First-principles data

arsenic dangling bond backed by two Ga atoms and one As atom, near an Al2O3/GaAs(001) (As-terminated) interface, 1.6 Å into the GaAs from interface 2, the lower As-terminated (001) face of GaAs against Al2O3, total charge 0, reaction: among the atoms of As-H + HF, a step that breaks As-H, As-H, Ga-As and Al-F and forms As-As, As-H, Ga-H, Al-F, O-Al and Al-F | r²SCAN (remark: one path at one site in one model; an end point may not be fully relaxed; not checked against measurements) | energy of the final state relative to the neutral passivated site alone and HF in the gas -1.30 eV